DFT results

bare TiN(100) slab, tricarbonyl(trimethylenemethane)ruthenium adsorbed on a full inhibitor layer of trimethoxy(phenyl)silane (bound by SiPh(OMe)3 → SiC8H11O2* + CH3O*; 1.1 per nm²), less one molecule per cell,, 1.78 nm² supercell
functional: r2SCAN+rVV10
remark: its electronic state is in doubt
shortest distance from the molecule's O to the surface's Ti: 2.42 Å
height of the precursor's Ru above the undisturbed layer's top heavy atom: 0.9 Å
net Bader charge of the adsorbed molecule: -0.15 e

amorphous SiO₂ surface with an OH density of 4.1 nm⁻², reaction O-H* + MoO2Cl2 → O-MoO2Cl* + HCl at a full inhibitor layer of (dimethylamino)dimethyl(octyl)silane (bound by SiMe2(nOct)(NMe2) + H* → SiC10H23* + C2H7N; 2.8 per nm²), less one molecule per cell,, 1.45 nm² periodic slab, gas held at 10 Pa
functional: transition-state theory on HSE06-D3(BJ)//r2SCAN+rVV10
remark: not checked against measurements; one patch of a glass that a learned potential made; the reference layer relaxed to a lower form; the slab has a lower form; with estimated vibrations
log10 of the net rate per site in s⁻¹, ignoring competing reactions (250 °C): -3.0
log10 of the net rate per site in s⁻¹, ignoring competing reactions (400 °C): -2.6
log10 of the net rate per site in s⁻¹, ignoring competing reactions (550 °C): -2.3

Cu(100) carrying one Cl per two surface atoms in fourfold hollows, c(2×2) ordered, reaction Mo(CO)6 → Mo(CO)5* + CO* (and then CO leaves to the gas), 1.01 nm² supercell
functional: optB88-vdW//r2SCAN+rVV10
remark: not checked against measurements
reaction energy (from the separated reactants to the adsorbed products): 0.33 eV
reaction energy (from the separated reactants to the separated products): 0.55 eV
desorption energy of the gaseous product: 0.22 eV

Ru(0001)-(2×2)-O (0.25 ML, hcp sites), tetrakis(dimethylamido)hafnium adsorbed on a full inhibitor layer of (dimethylamino)trimethylsilane (bound by SiMe3(NMe2) → SiC3H9* + C2H6N*; 1.1 per nm²), 1.76 nm² supercell
functional: r2SCAN+rVV10
shortest distance from the molecule's Hf to an inhibitor's H: 3.10 Å
height of the precursor's Hf above the undisturbed layer's top heavy atom: 1.9 Å
net Bader charge of the adsorbed molecule: 0.01 e

amorphous HfO2 with 6.7 OH per nm², diethylzinc adsorbed on a full inhibitor layer of butanethiol (bound by BuSH + OH* → C4H9S* + H2O; 3.3 per nm²), less one molecule per cell,, 1.19 nm² cell
functional: transition-state theory on rev-vdW-DF2//r2SCAN+rVV10
remark: not checked against measurements; one patch of a glass that a learned potential made; with estimated vibrations
Arrhenius activation energy of molecular desorption (250 °C): 0.44 eV
log10 of the rate constant of molecular desorption in s⁻¹ (150 °C): 11.8
log10 of the rate constant of molecular desorption in s⁻¹ (250 °C): 12.8

clean (110) surface of tungsten, reaction [C4H9S]* + SiH(NMe2)3 → NMe2* + [C4H9S]SiH(NMe2)2 (SiH(NMe2)3 = tris(dimethylamino)silane) at a full inhibitor layer of butanethiol (bound by BuSH → C4H9S* + ½ H2; 6.1 per nm²), less one molecule per cell,, 1.48 nm² supercell
functional: rev-vdW-DF2//r2SCAN+rVV10
remark: not checked against measurements; from a constrained structure, not a true saddle; the reference layer relaxed to a lower form
transition-state energy (relative to the separated reactants): 4.19 eV
activation barrier (from the adsorbed state): 4.69 eV

clean (110) surface of molybdenum, MoF6 adsorbed on a full inhibitor layer of bis(dimethylamino)dimethylsilane (bound by SiMe2(NMe2)2 → SiC6H17N2* + ½ H2; 2.0 per nm²), less one molecule per cell,, 1.54 nm² periodic slab, gas held at 10 Pa
functional: transition-state theory on optB88-vdW//r2SCAN+rVV10
remark: not checked against measurements; with estimated vibrations
log10 of the equilibrium fractional coverage by the intact molecule, ignoring reactions (400 °C): 0.0